First-principles data

Within optB88-vdW//rev-vdW-DF2, the reaction Rh(CH3NC(CH2)NCH3)(CO)2* → Rh(CO)2* + CH3NC(CH2)NCH3* on Si-terminated MnP-type RhSi(011) (axes b < a < c) (remark: the same calculation in rev-vdW-DF2 missed its lab check) is found to have a transition-state energy relative to the adsorbed reactant of 0.27 eV.
Within rev-vdW-DF2, *Ta(CH3O)(NH3) → *Ta(CH3OH)(NH2) on ε-TaN(10-11) (N-terminated) (remark: this method missed its lab check) is found to have a transition-state energy relative to the adsorbed reactant of 1.15 eV.
the reaction Rh(acac)(cod)* → Rh(acac)* + cod* on Rh(111) precovered with 3.8 NH per nm² (1.57 nm² cell, acac: acetylacetonate, cod: 1,5-cyclooctadiene) was studied in rev-vdW-DF2 (remark: this method missed its lab check on clean surfaces' barriers; DFT didn't follow the whole path), where its transition-state energy relative to the adsorbed reactant equals 2.14 eV and its saddle-point energy with respect to the gaseous reactant equals 0.22 eV.
Within optB88-vdW//rev-vdW-DF2, SiFI2* → SiI2* + F* on C49 TiSi2(021) (Si-terminated, a < c < b setting) (remark: the same calculation in rev-vdW-DF2 missed its lab check; the surface itself rearranges; only an estimate, as no saddle converged) is found to have a transition-state energy relative to the adsorbed reactant of 0.61 eV.
the reaction SiHI* → SiH* + I* on Mo/Si-terminated tetragonal MoSi2(110) was studied in optB88-vdW//rev-vdW-DF2 (remark: the same calculation in rev-vdW-DF2 missed its lab check; the saddle is mainly another motion than the bond's breaking), where its transition-state energy relative to the adsorbed reactant equals 0.18 eV.
Within RPBE//rev-vdW-DF2, the reaction cyclo[C(C(C)(CH2))CHCHC(CO)CHCH]* → cyclo[C(C(C)(CH2))CHCHCCHCH]* + CO* on Ru(10-11) is found to have a transition-state energy relative to the adsorbed reactant of 0.65 eV.
the surface step Al(Me-amd)(C2H5)2(ads) → Al(Me-amd)(C2H5)(ads) + C2H5(ads) on the Al/Rh termination of RhAl(110) (Me-amd: N,N'-dimethylacetamidinate) was studied in rev-vdW-DF2 (remark: this method missed its lab check), where its transition-state energy relative to the adsorbed reactant equals 0.16 eV and its saddle-point energy with respect to the gaseous reactant equals -1.63 eV.
Within RPBE//rev-vdW-DF2, the reaction MoOCl3* → MoCl3* + O* on Mo(110) (remark: it probably has a faster way to split; further bonds break past the saddle) is found to have a transition-state energy relative to the adsorbed reactant of 0.46 eV and a saddle-point energy with respect to the gaseous reactant of -2.72 eV.
Within rev-vdW-DF2, hydrogen transfer from CH2CH* to the Sc/Si-terminated ScSi(010) surface (c < a < b axis convention) to give C2H2* and H* (remark: this method missed its lab check) is found to have a transition-state energy relative to the adsorbed reactant of 1.08 eV.
the reaction Ni(tmeda)Cl2* → Ni(CH3N(CH3)CH2CHN(CH3)CH3)Cl2* + H* on Al/Ni-terminated NiAl(110) precovered with 6.1 Cl per nm² (1.64 nm² cell, tmeda: tetramethylethylenediamine) was studied in r2SCAN+rVV10//rev-vdW-DF2 (remark: the same calculation in rev-vdW-DF2 missed its lab check on clean surfaces' barriers; the layer rearranges into a higher form than its reference, and a lower one may exist; the search may have missed a lower arrangement of the layer; may be bound too weakly, as this method favours another spin), where its transition-state energy relative to the adsorbed reactant equals 2.30 eV, its saddle-point energy with respect to the gaseous reactant equals 0.83 eV and its coverage-induced shift of the transition-state energy from its clean-surface value, both relative to the gas phase equals 0.01 eV.
Within r2SCAN+rVV10//rev-vdW-DF2, the reaction Ir(MeCp)(chd)* → Ir(cyclo[C(CH2)CHCHCHCH])(chd)* + H* on Ir(111) precovered with 5.0 O per nm² (1.61 nm² cell, chd: 1,3-cyclohexadiene) (remark: the same calculation in rev-vdW-DF2 missed its lab check on clean surfaces' barriers) is found to have a transition-state energy relative to the adsorbed reactant of 0.70 eV and a coverage-induced shift of the transition-state energy from its clean-surface value, both relative to the gas phase of -0.08 eV.
the reaction C5H6* → C5H5* + H* on the Al-terminated RuAl(100) surface was studied in rev-vdW-DF2 (remark: this method missed its lab check), where its transition-state energy relative to the adsorbed reactant equals 0.82 eV and its saddle-point energy with respect to the gaseous reactant equals -0.70 eV.
Within optB88-vdW//rev-vdW-DF2, the surface reaction Si2_ads → 2 Si_ads at the Al/Co-terminated (110) surface of CoAl (remark: the same calculation in rev-vdW-DF2 missed its lab check) is found to have a transition-state energy relative to the adsorbed reactant of 0.44 eV.
Co(0001): SiHOC(CH3)(CHC(CH3)(O))* -> SiOC(CH3)(CHC(CH3)(O))* + H* was studied in optB88-vdW//rev-vdW-DF2 (remark: the same calculation in rev-vdW-DF2 missed its lab check), where its transition-state energy relative to the adsorbed reactant equals 0.60 eV.
CH3N(CH3)CHCH(CH3)O(ads) → CH3CHCHN(CH3)CH3(ads) + O(ads) on NiSi(111) with mixed Ni/Si termination was studied in optB88-vdW//rev-vdW-DF2 (remark: the same calculation in rev-vdW-DF2 missed its lab check), where its transition-state energy relative to the adsorbed reactant equals 1.04 eV.
SiCl3CH2CHCH2* → CH2CHCH2* + SiCl3* over Ni-terminated δ-Ni2Si (100) (b < a < c) was studied in rev-vdW-DF2 (remark: this method missed its lab check), where its transition-state energy relative to the adsorbed reactant equals 1.42 eV and its saddle-point energy with respect to the gaseous reactant equals -0.33 eV.
AlCl2F(ads) → AlClF(ads) + Cl(ads) on Al-terminated Al3Ti(110) was studied in rev-vdW-DF2 (remark: this method missed its lab check), where its transition-state energy relative to the adsorbed reactant equals 0.30 eV and its saddle-point energy with respect to the gaseous reactant equals -1.83 eV.
the reaction AlCpI* → AlI* + (Cp)* on Al-terminated Al3Ta(110) was studied in optB88-vdW//rev-vdW-DF2 (remark: the same calculation in rev-vdW-DF2 missed its lab check), where its transition-state energy relative to the adsorbed reactant equals 0.64 eV.
CuH* + * → Cu* + H* on Al-terminated θ-CuAl2(001), with * a surface site was studied in optB88-vdW//rev-vdW-DF2 (remark: the same calculation in rev-vdW-DF2 missed its lab check; the surface itself rearranges), where its transition-state energy relative to the adsorbed reactant equals 0.34 eV.
Within r2SCAN+rVV10//rev-vdW-DF2, the formation of Mo(NH2)Br3* and Br* from Mo(NH2)Br4* on the Mo/N-terminated β-Mo2N(001) slab (remark: the same calculation in rev-vdW-DF2 missed its lab check; may include the slab's own magnetism) is found to have a transition-state energy relative to the adsorbed reactant of 0.11 eV.